Simulation summary

| formula | case | method | remark | Gibbs energy of the reactant complex relative to the separated reactants (25 °C) [kJ/mol] | Gibbs energy of the transition state relative to the separated reactants (2 Si-O bonds form, Si-Si breaks, O-O breaks and 3 H transfers, 25 °C) [kJ/mol] | Gibbs energy of the product complex relative to the separated reactants (25 °C) [kJ/mol] |
|---|---|---|---|---|---|---|
| Si-Si bond oxidation of SiH(OSiH₃)₂-SiH₃ (cluster model of silicon's native oxide) by H₂O₂ with HCl in aqueous solution | 3 extra explicit H2O, preassociated etchant at 1 mol/L, concerted oxidation | ωB97M-V/C-PCM//B3LYP-D4 | this method missed its lab check | 43.6 | 121.4 | -526.8 |